Task: estimate the DFT-r2SCAN result for Mg$_4$Pd$_3$Sb$_4$ (No. 215).
Answer: modulus of rigidity (G) 31 GPa and elastic modulus 81 GPa

Task: estimate the DFT-r2SCAN result for SrGeF6 (R-3).
Answer: modulus of rigidity (G) 30 GPa and elastic modulus 75 GPa